| Formula | Case | Method | Remark | Result |
|---|---|---|---|---|
| H-covered AlN(0001̄) | reaction Zn(C2H5)2(g) + H* → ZnC2H5* + C2H6(g) (exchange with a surface group; the molecule's C atom bonds to the surface group's H atom, and the rest of the molecule stays on the surface) at a surface N atom, H on three top atoms in four, 1.00 nm² cell | r2SCAN+rVV10 | charges from the smooth valence density | transition-state Bader charge of the reacting nitrogen atom -2.21 e; transition-state Bader charge of the reacting hydrogen atom 0.33 e; transition-state Bader charge of the reacting zinc atom 0.90 e; transition-state Bader charge of the reacting carbon atom -0.29 e |
| H-terminated InN(0001̄) | reaction GaCH3(g) + H* → GaH(CH3)* (insertion in a surface bond) at a surface N atom, H on three top atoms in four, 1.30 nm² cell | r2SCAN+rVV10 | - | transition-state Bader charge of the reacting N atom -1.41 e; transition-state Bader charge of the reacting H atom -0.03 e; transition-state Bader charge of the reacting Ga atom 0.95 e |
| pristine (101̄0) facet of β-phase Si₃N₄ | etch step CH2F2(g) → CH2F (on 1 N) + F (on 1 Si), with the surface's N-Si parted (CH2F2 breaking its C-F bond), 1.32 nm² cell | r2SCAN+rVV10 | charges from the smooth valence density | transition-state Bader charge q of the reacting nitrogen atom -2.31 e; transition-state Bader charge q of the reacting silicon atom 3.13 e; transition-state Bader charge q of the reacting carbon atom 0.79 e; transition-state Bader charge q of the reacting fluorine atom -0.74 e |
| clean (111) surface of Rh | reaction NMe2* → NMe* + CH3* (ligand's decomposition on a metal; following HNMe2 → NMe2* + H), 0.99 nm² cell | r2SCAN+rVV10 | r2SCAN+rVV10's magnetism here may be an artefact | transition-state Bader charge of the reacting N atom -0.85 e; transition-state Bader charge of the reacting C atom -0.07 e |